Task: estimate the LDA result for (La, Al) co-substituted perovskite CaTiO3 (2 La on Ca sites and 2 Al on Ti sites per 8 formula units) (one quasi-random realization, no residual stress) (remark: not checked against measurements; the perovskite cell's tilts and polarity may come from its cation order).
Answer: energy measured from the phase-separated perovskites 0.75 CaTiO3 + 0.25 LaAlO3 55.8 meV per formula unit